Simulation summary

Within r2SCAN, the Frank partial of interstitial type in ZnS (F-43m) (Burgers vector 1/3⟨111⟩, line along ⟨110⟩, fault plane (111), lowest core structure found, dipole array with cores 19 Å apart) (remark: not checked against measurements) is found to have a dislocation core energy per unit length (core radius r_c = b), average of the S and Zn cores of 0.907 eV/Å, an average line energy of the S- and Zn-terminated dislocation cores, sum of core, elastic strain and fault terms of 1.055 eV/Å, a prelogarithmic energy factor of 0.260 eV/Å and an average excess volume per unit length of the S-core and Zn-core dislocations of 0.8 Å³/Å.